Calculated properties

MeCHO adsorbed on bare W(110), coverage 0.88 per nm², intact by r2SCAN+rVV10 -> closest bonding distance of adsorbate C to surface W 2.29 angstrom, closest bonding distance of adsorbate O to surface W 2.06 angstrom, closest bonding distance of adsorbate H to surface W 1.96 angstrom, largest C-O bond length change, adsorbed minus free molecule 0.250 angstrom, largest C-H bond length change, adsorbed minus free molecule 0.059 angstrom, largest Δr(C–C) upon adsorption 0.023 angstrom